DFT results

Task: estimate the rev-vdW-DF2 result for gaseous Cr(C10H15N)(CO)3 (C10H15N has SMILES CC(c1ccccc1)N(C)C) (from the crystal with space group P212121, 4 formula units per primitive cell).
Answer: dipole moment magnitude 6.19 D, harmonic wavenumber of the lowest-frequency vibrational mode 21 cm-1 and mean r(Cr–C) 2.084 Å